Simulation summary

scandium(III) sulfide (R3̄, no. 148), neutral Scᵢ, 30-atom supercell; DFT (r2SCAN); maximum displacement of a host atom from its unrelaxed position 0.243 Å
MgMnCo₃O₈ (C2, no. 5), neutral Mnᵢ, 26-atom supercell; DFT (PBEsol); maximum displacement of a host atom from its unrelaxed position 2.022 Å
MnAl₅ (P6̄2m, no. 189), neutral Oᵢ, 36-atom supercell; DFT (r2SCAN) (remark: doubtful); maximum displacement of a host atom from its unrelaxed position 0.251 Å
B₆P₃AsSb₂ (Cm, no. 8), neutral Asᵢ, 36-atom supercell; DFT (r2SCAN); maximum displacement of a host atom from its unrelaxed position 1.047 Å